- free-standing wurtzite (P6_3mc) AlN(11-20) slab with 10 cation layers, in-plane lattice relaxed, with areas as cut, bare: r2SCAN+rVV10 (remark: not checked against measurements) mean bond length of N bound to 3 cations (at the surface) 1.81 Å, mean Bader charge of N bound to 3 cations (at the surface) -2.34 e
- amorphous InGaZnO4 cooled from the melt at 270 K/ps, O atom (neighbours Ga at 1.92 Å (which has 4 O), Zn at 2.03 Å (4 O), Zn at 2.07 Å (3 O), In at 2.12 Å (5 O); 2.48 Å from the defect) at an O vacancy (charge 0; the missing O was bonded to 2 In and 1 Zn; nearest metals Zn at 1.7 Å, In at 1.9 Å, In at 2.4 Å, Zn at 2.9 Å and Zn at 3.1 Å): LAK with a full core hole on r2SCAN geometries (remark: such values missed their lab check; a learned potential made the glass) shift of the onset of the O K-edge absorption (relative to the same atom without the defect) -0.55 eV, shift of the centroid of the O K-edge absorption (relative to the same atom without the defect) -0.27 eV
- the aqueous cleavage of the Sc-O bond of ScF2(H2O)-OSc(OH)2(H2O) (a cluster model of Sc2O3) by HF with H3O⁺, 3 further explicit waters, etchant at 1 mol/L, its parts already together, an alternative to the lowest path found, a path on which the metal first binds the new group: ωB97M-V/SMD//B3LYP-D4 (remark: this method missed its lab check; the metal has fewer neighbors than in many solids, so may react far more easily than its film; the metal may hold too few waters; ωB97M-V's barriers on metals are below measured ones; forms with a further bridge, which can be much lower, were left out) Gibbs energy barrier at 25 °C (largest rise from the reactants or any minimum reached first) 51.4 kJ/mol
- clean Si(100)-p(2×2) surface with asymmetric dimers, surface Si atom (bonded to 3 Si, and to Ge of the adsorbate; 0.4 Å below the adsorbate-free surface's top heavy atom) beside reacted GeCl4 (split into Cl2Ge (on Si) and 2 × Cl (on Si)), coverage 0.85 per nm²: r2SCAN+rVV10 (remark: other products may be lower) shortest bond length Si-Si 2.33 Å, longest bond length Si-Si 2.37 Å, bond length Si-Ge (to the adsorbate) 2.49 Å
- gaseous MoO(Me-amd)⁺, singlet, cation of: (N,N'-dimethylacetamidinato)oxomolybdenum: ωB97X-D3(BJ) Hirshfeld charge on the Mo atom 0.96 e, Hirshfeld charge on the O atom -0.26 e, Hirshfeld charge on the N,N'-dimethylacetamidinato ligand 0.29 e
- one excess Co atom in hydrogenated a-SiN at 20 at.% H, charge +1, mean over cells: r²SCAN (remark: not checked against measurements; the glass is a bond-switching model) barrier to migrate 10 Å from its lowest site 1.60 eV
- gas-phase dissociative electron attachment e⁻ + CH2NMe2 → CH3N(CH)CH3 + H⁻, parent molecule: dimethylaminomethyl radical: r2SCAN-D4//ωB97X-D3(BJ) (remark: not checked against measurements) thermochemical threshold energy at 0 K 2.52 eV
- Pt7Cu [Fm-3m], r2SCAN structure: HSE06 + Boltzmann transport with a constant relaxation time (remark: the same calculation in r2SCAN missed its lab check on Hall coefficients for a constant mean free path; the mean Hall coefficient's sign depends on the scattering that is assumed) ordinary weak-field Hall coefficient at 295 K (negative if electron-like) -0.745 ×10⁻¹⁰ m³/C
- elementary step CH3F* → CH3* + F* on Si-terminated MoSi2(10-11) (hexagonal phase): rev-vdW-DF2 (remark: not checked against measurements) reaction energy (each species adsorbed separately) -2.12 eV
- clean RuAl(110), O atom (bonded to Al and 2 Ru of the surface; one of 3 alike) of reacted O3 (split into 3 × O (on Al and Ru)), coverage 1.00 per nm²: PBEsol ΔSCF on r2SCAN+rVV10 geometries (remark: its lab check passed, but had no case like this; other products may be lower) core-level O 1s binding energy (from the Fermi level, calibrated to one measured line) 530.00 eV
- gas-phase dissociative ionization e⁻ + 1,4-C6H4(NH2)2 → C6H6N⁺ (SMILES Nc1cc[c]cc1) + NH2 + 2 e⁻, parent molecule: 1,4-diaminobenzene: PBE0-D3(BJ)//ωB97X-D3(BJ) thermochemical threshold energy at 0 K 11.87 eV
- an isolated pair of neutral Sn and Os atoms, lowest electronic state found, relative to the separate atoms: scalar-relativistic ωB97M-V (remark: not checked against measurements; lacks spin-orbit coupling, which matters here) interaction energy (1.1 Å apart) 189.1 eV, interaction energy (1.2 Å apart) 122.5 eV, interaction energy (1.3 Å apart) 79.51 eV, interaction energy (1.4 Å apart) 51.74 eV, interaction energy (1.5 Å apart) 33.78 eV, interaction energy (1.6 Å apart) 21.26 eV
- macedonite (PbTiO3), F interstitial defect, with the pure elements as reservoirs: HSE06 (remark: a lower state may be missing; not checked against measurements) formation energy with Fermi level in mid gap -0.75 eV, most stable charge with Fermi level in mid gap -1 e, formation energy with Fermi level at valence band top (charge -1) 0.82 eV
- surface reaction SiH2SiH2* → 2 SiH2* over the Si-terminated (112) plane of tetragonal WSi2: optB88-vdW//rev-vdW-DF2 (remark: the same calculation in rev-vdW-DF2 missed its lab check) activation barrier from the adsorbed reactant 0.93 eV
- splitting of chemisorbed SiHCl3 into adsorbed SiCl3 and a hydrogen adatom on Si-terminated NiSi2(111): RPBE//rev-vdW-DF2 energy of the transition state relative to the gas-phase reactant 0.90 eV
- a-In–Ga–Zn–O with cation ratio In:Ga:Zn = 3:1:2, Zn atom (bonded to 4 O; 3.16 Å from the defect) at interstitial H (charge +1; as a hydroxyl; nearest metals In at 2.6 Å, In at 2.6 Å, In at 2.7 Å, Ga at 2.8 Å and Ga at 2.9 Å): LAK on r2SCAN geometries (remark: such values missed their lab check; a learned potential made the glass) quadrupole coupling C_Q of ⁶⁷Zn 27.4 MHz